Within BEEF-vdW, V3As2 (space group P4/m) is found to have a formation energy from the elements of -0.4 eV/atom.
CaYLi2Sn2 (space group P-3m1) was studied in SOGGA, where its formation energy from the elements equals -0.6 eV/atom.
Within PET-OMAD-S+D3(BJ) (machine-learned potential), AlGaN2 (space group P3m1) is found to have a formation energy from the elements of -0.9 eV/atom.
Within DFT-r2SCAN, Mg4SeSTe2 (space group Ama2) is found to have a formation energy from the elements of -1.3 eV/atom.